First-principles data

According to r2SCAN ΔSCF on r2SCAN+rVV10 geometries, a C atom (bonded to 3 H and O) of intact adsorbed MeOH on hydroxylated (1-102)-oriented α-Al2O3 slab with 4.1 singly coordinated and 4.1 bridging OH groups per nm² (coverage 0.82 per nm²) (remark: not checked against measurements) has a core-level C 1s binding-energy shift (relative to C bonded to 3 H and O in gaseous MeOH) of -0.57 eV, an initial-state part of the C 1s shift (relative to C bonded to 3 H and O in gaseous MeOH) of 0.70 eV and a final-state (screening) part of the C 1s shift (relative to C bonded to 3 H and O in gaseous MeOH) of -1.27 eV.
According to PBEsol ΔSCF on r2SCAN+rVV10 geometries, a C atom (in C7H9Mn; bonded to H, 2 C and Mn; one of 4 alike) of the adsorbed product of the step O-H* + Mn(EtCp)2 → O-Mn(EtCp)* + EtCpH on α-cristobalite SiO2(101) with 4.9 Q³ silanols/nm² (coverage 0.61 per nm²) (remark: not checked against measurements; the free molecule's spin state is unsure; the product may have lower forms) has a core-level C 1s binding-energy shift (relative to C bonded to 4 H in gaseous CH4) of -1.31 eV.